Computed values

We ran r2SCAN+rVV10 on the reaction O-Ge(OMe)3* + Sb(SiMe3)3 → O-Ge(OMe)2(Sb(SiMe3)2)* + SiMe3(OMe) (ligand swap with a co-reactant; following O-H* + Ge(OMe)4 → O-Ge(OMe)3* + MeOH; the grafted Ge is bonded to one O of the surface) on α-cristobalite SiO2(101) with 4.9 single silanols per nm² (1.63 nm² cell) and found that its new Ge-Sb bond length in the product is 2.59 angstrom.